When LiCa3La3Mg6Au8Te6 in P4/nmm is calculated with GGA-PBEsol, the bulk modulus is 59 GPa.

We ran Boltzmann equation in PET-OMat, on a structure that the potential relaxed and DFT didn't on NiSe2O5 in Pbcn (temperature: 300) and found that its mean lattice thermal conductivity at 300 K by the Boltzmann equation in a learned potential is 2.57 W/(m K), its lattice thermal conductivity in its best direction at 300 K by the Boltzmann equation in a learned potential is 2.86 W/(m K), its lattice thermal conductivity in its worst direction at 300 K by the Boltzmann equation in a learned potential is 2.27 W/(m K), its ratio of the best direction's lattice thermal conductivity to the worst's at 300 K by the Boltzmann equation in a learned potential is 1.26, its mean lattice thermal conductivity with one isotope of each element at 300 K by the Boltzmann equation in a learned potential is 2.59 W/(m K) and its mean width of the phonons, as a share of their frequency, at 300 K by the Boltzmann equation in a learned potential is 2.55 %.

When CuBe2O3 in P42/mmc (temperature: 300) is calculated with HSE (remark: without scattering by spins), the lattice thermal conductivity in its best direction at 300 K by the Boltzmann equation in HSE06 is 98.01 W/(m K), the mean lattice thermal conductivity with one isotope of each element at 300 K by the Boltzmann equation in HSE06 is 80.67 W/(m K), the lattice thermal conductivity along a at 300 K by the Boltzmann equation in HSE06 is 98.01 W/(m K), the lattice thermal conductivity along b at 300 K by the Boltzmann equation in HSE06 is 98.01 W/(m K) and the lattice thermal conductivity along c at 300 K by the Boltzmann equation in HSE06 is 34.00 W/(m K).

When Pd6Ga2O9 in F222 is calculated with r²SCAN, the volume is 12.6 Å³ per atom.

When Sm3VO7 in P21/c is calculated with r²SCAN, the shear modulus is 54 GPa and the Young's modulus is 142 GPa.

When ZrGe2O6 in P-31m is calculated with HSE, the calculated least direct gap is 5.50 eV.

We ran r2SCAN+U on CoFe3Rh8O16 in Cm and found that its energy of formation is -1.07 eV per atom.

We ran HSE on LaCu2O4 in C2/m (temperature: 300) (remark: without scattering by spins, k-mesh untested) and found that its lattice thermal conductivity in its best direction at 300 K by the Boltzmann equation in HSE06 is 15.22 W/(m K), its mean lattice thermal conductivity with one isotope of each element at 300 K by the Boltzmann equation in HSE06 is 8.48 W/(m K), its lattice thermal conductivity along a at 300 K by the Boltzmann equation in HSE06 is 15.21 W/(m K), its lattice thermal conductivity along b at 300 K by the Boltzmann equation in HSE06 is 5.04 W/(m K) and its lattice thermal conductivity along c at 300 K by the Boltzmann equation in HSE06 is 5.05 W/(m K).

When Ti3Sn7O20 in Cmmm is calculated with r²SCAN, the lattice thermal conductivity along a at 300 K by the Boltzmann equation in r2SCAN is 15.37 W/(m K), the lattice thermal conductivity along b at 300 K by the Boltzmann equation in r2SCAN is 14.57 W/(m K), the lattice thermal conductivity along c at 300 K by the Boltzmann equation in r2SCAN is 18.60 W/(m K), the free path beyond which half of the heat is carried at 300 K by the Boltzmann equation in r2SCAN is 58.1 nm, the mean lattice thermal conductivity with one isotope of each element at 300 K by the Boltzmann equation in r2SCAN is 16.55 W/(m K) and the share of the heat-carrying phonons' scattering that is by four-phonon collisions at 300 K by the Boltzmann equation in r2SCAN is 4.1 %.

We ran HSE on Ba2HfO4 in I4/mmm and found that its net moment is 0.00 μB per atom.

When Nb2Ni in P42/mnm is calculated with r2SCAN, Reuss's bound at 300 K, the Reuss bulk modulus at 300 K by r2SCAN is 189.1 GPa.

When Sc4TiTaMo4C10 in R3m is calculated with isotropic Eliashberg theory in r2SCAN, the superconducting temperature by isotropic Eliashberg theory is 37.6 K.